CaPb2Te3 (space group Immm) was studied in MACE-MPA-0 (machine-learned potential), where its K0 equals 37 GPa.